amorphous Ga-Zn-O with Ga:Zn = 1:1, Ga atom (neighbours O at 1.81, 1.89 and 1.89 Å; H at 1.83 Å; nearest metal Ga at 2.54 Å; 1.55 Å from the defect) at an O vacancy holding one H (charge 0; as H on metal; the missing O was bonded to 3 Ga; nearest metals Ga at 1.6 Å, Ga at 2.0 Å, Ga at 2.1 Å, Zn at 3.2 Å and Zn at 3.3 Å) by LAK on r2SCAN geometries (remark: not checked against measurements; a learned potential made the glass; it may ionize in a larger cell; the isotropic part lacks core polarization; this form is never the stable one in HSE06) → ⁶⁹Ga isotropic hyperfine coupling constant 799 MHz, smallest-magnitude principal component of the ⁶⁹Ga HFC tensor 750 MHz, intermediate-magnitude principal value of the ⁶⁹Ga hyperfine tensor 758 MHz, ⁶⁹Ga hyperfine principal value (largest in magnitude) 889 MHz
amorphous InGaZnO4, Ga atom (neighbours O at 1.80, 1.81 and 1.94 Å; nearest metal Zn at 2.89 Å; 1.78 Å from the defect) with the most spin in its sphere at an O vacancy holding one H (charge 0; as H on metal; the missing O was bonded to 2 Ga and 1 Zn; nearest metals Ga at 1.7 Å, Ga at 1.8 Å, Zn at 2.0 Å, Zn at 3.8 Å and In at 3.8 Å) by LAK on r2SCAN geometries (remark: not checked against measurements; a learned potential made the glass; it may ionize in a larger cell; the isotropic part lacks core polarization; this form is never the stable one in HSE06) → ⁶⁹Ga isotropic hyperfine coupling constant 2240 MHz, smallest-magnitude principal component of the ⁶⁹Ga HFC tensor 2162 MHz, intermediate-magnitude principal value of the ⁶⁹Ga hyperfine tensor 2165 MHz, ⁶⁹Ga hyperfine principal value (largest in magnitude) 2395 MHz
a-Ga2O3, Ga atom (neighbours O at 1.82, 1.84, 1.85 and 1.91 Å; nearest metal Ga at 2.89 Å; 3.97 Å from the defect) at an O vacancy holding one H (charge 0; as H on metal; the missing O was bonded to 3 Ga; nearest metals Ga at 1.8 Å, Ga at 2.3 Å, Ga at 2.8 Å, Ga at 3.1 Å and Ga at 3.6 Å) by r2SCAN meta-GGA (remark: not checked against measurements; a learned potential made the glass; this method's Ga and In couplings were 30 to 70% too small in two measured radicals; the isotropic part lacks core polarization; this form is never the stable one in HSE06) → ⁶⁹Ga isotropic hyperfine coupling constant 256 MHz, smallest-magnitude principal component of the ⁶⁹Ga HFC tensor 248 MHz, intermediate-magnitude principal value of the ⁶⁹Ga hyperfine tensor 248 MHz, ⁶⁹Ga hyperfine principal value (largest in magnitude) 272 MHz